| formula | space group | functional | reflectance (450 nm) [%] | reflectance (550 nm) [%] | reflectance (633 nm) [%] | reflectance (650 nm) [%] |
|---|---|---|---|---|---|---|
| CaPd<sub>6</sub>Ag<sub>5</sub> | Immm | r2SCAN | 50 | 52 | 53 | 53 |